Within optB88-vdW, orthorhombic ordered ScCo2Mg0.5Zn0.5 [Amm2] (remark: doubtful: it includes the strain energy of another functional's geometry) is found to have a mixing enthalpy with respect to Cmcm ScCo2Zn and Cmcm ScCo2Mg of 9.303 meV atom⁻¹.